Calculated properties

CaNi₂InZn₂ in P3̄m1 | HSE06 | K0: 65 GPa
Cs₃TlF₄ in R3m | r²SCAN | cell volume per atom: 26.4 Å³ per atom